Simulation summary

the C_N substitutional defect near the Al2O3/GaN(0001) interface (1.5 Å deep in GaN, interface 1, Ga-face (0001) GaN/Al2O3) was studied in HSE06 hybrid DFT (remark: one site in one model; a metastable level; this method missed its lab check), where its transition level above valence band of GaN (+1/0) equals 0.36 eV and its transition level above valence band of GaN (0/-1) equals 0.77 eV.
an isolated slab with 6 metal-atom layers built from bulk P21/c HfO2 in the (-111) orientation (adsorbate 2 H2O on each face, 2 La on Hf site(s) and 1 O vacancy per 44 Å² surface cell, dopants in the outermost cation layer) was studied in r2SCAN on r2SCAN+rVV10 geometries (remark: the same calculation in r2SCAN+rVV10 missed its lab check; includes a lasting rearrangement of the host), where its segregation energy from the film's middle (negative if favorable) equals -1.231 eV per La.
Within HSE06 on r2SCAN geometries, an O atom (bonded to 4 In at 2.18 to 2.23 Å) in amorphous In-Ga oxide (In:Ga = 3:1) (defect-free, quenched sample 7) (remark: such values missed their lab check; a learned potential made the glass) is found to have a quadrupole coupling C_Q of ¹⁷O of 2.75 MHz.
Within r2SCAN+rVV10, a neutral N atom on C's site in clean 2×1-reconstructed diamond(001) (1.01 nm² surface cell) (remark: a carrier lies partly on the slab's underside; a structure isn't fully relaxed; includes a rearrangement of the surface; its electronic state is in doubt; the reference's carrier lies at the surface, so it depends on that one's depth) is found to have a Bader charge of the N atom (in the third atomic layer (under a dimer row)) of -1.05 e.
Within HSE06 hybrid DFT, O vacancy in the vicinity of the a-SiO2/a-ZrO2 interface (z = 0.6 Å into a-ZrO2 (z = 0 at interface 2), bonding neighbors: 1 Si, 2 Zr) (remark: one site in one model) is found to have a net spin moment (charge state +1) of 1 μB, a shortest distance across the vacancy, Si-Zr (charge state +1) of 3.23 Å and a largest Hirshfeld spin of one atom, on Si (charge state +1) of 0.47 μB.
The reaction Mg-O + NH3 → Mg-NH2 + H-O of one molecule with one Mg-O bond in MgSiO3 in the amorphous state (bond length 1.88 Å, site chosen for a low product, attacked atom Mg (4 O), leaving atom O (1 Si, 2 Mg, at 118° and 119° to the bond)) was studied in rev-vdW-DF2 on r2SCAN+rVV10 geometries (remark: the same calculation in r2SCAN+rVV10 missed its lab check on reaction energies; a learned potential made the glass; other bonds change too; the search is unsure in glasses with a metal; the attacked bond doesn't fully break), where its reaction energy (from the free gas and the empty glass, negative if favourable) equals -0.48 eV.
a W adatom on Ir(110) was studied in DFT (PBEsol), where its energy change on exchange with a surface atom equals -0.638 eV.
Within PBEsol on HSE06 geometries, an O vacancy (charge -2; 0.4 Å into the orthorhombic Hf0.5Zr0.5O2 from the interface; nearest its centre are Si at 1.0 Å, Zr at 2.1 Å and Hf at 2.2 Å) in a stack of interface model of orthorhombic Hf0.5Zr0.5O2(100) on a-SiO2 (remark: atoms' shifts narrowly missed their lab check; one small model of the interface; the alloy is an ordered stand-in) is found to have an initial-state Si 2p binding-energy shift caused by the defect (one atom 3.5 Å from the defect's centre) of -0.80 eV, an initial-state O 1s binding-energy shift caused by the defect (one atom 3.6 Å from the defect's centre) of -0.65 eV, an initial-state O 1s binding-energy shift caused by the defect (one atom 3.8 Å from the defect's centre) of -0.37 eV and an initial-state Hf 4f binding-energy shift caused by the defect (one atom 3.8 Å from the defect's centre) of -0.55 eV.
Within r2SCAN meta-GGA, interstitial Fe in beta-Ga2O3 (C2/m) (charge +3, 5 unpaired electrons) is found to have an on-site force constant of Fe (softest direction) of 16.3 eV/Å², an on-site force constant of Fe (intermediate direction) of 19.6 eV/Å² and an on-site force constant of Fe (stiffest direction) of 24.8 eV/Å².
Within optB88-vdW//rev-vdW-DF2, the surface reaction N2O(ads) → NO(ads) + N(ads) on Mo(110) precovered with 2.3 ethylcyclopentadienyl groups per nm² (surface cell area 1.75 nm²) (remark: not checked against measurements; an adsorbed state may be short-lived; it may split as it lands) is found to have a reaction energy (each species adsorbed separately) of -1.66 eV.
The Ga_Al–Li_Al complex in wurtzite AlN (P6_3mc) (charge -1, spin 1/2, about Cs symmetry, nucleus: N with 4 Al at 1.89 to 1.91 Å, 2.88 Å from the atom with the most spin, mean of 2 alike) was studied in r2SCAN on HSE06 geometries, where its quadrupole coupling eQVzz/h of ¹⁴N equals 0.18 MHz and its net spin on the atom (in its Voronoi cell) equals 0.045 electrons.
A C atom (in a molecule with no bond to the surface; bonded to N and 2 C; C-N 1.35 Å, C-C 1.39 to 1.41 Å) of intact adsorbed benzotriazole on NH2- and NH-covered beta-phase Si3N4(0001) (6.0 and 6.0 per nm², respectively) (adsorption density 0.67 nm⁻²) was studied in PBEsol ΔSCF on r2SCAN+rVV10 geometries (remark: not checked against measurements), where its core-level C 1s binding-energy shift (relative to C bonded to N and 2 C in gaseous benzotriazole, 1.36, 1.39 and 1.41 Å from its heavy neighbours) equals -1.80 eV.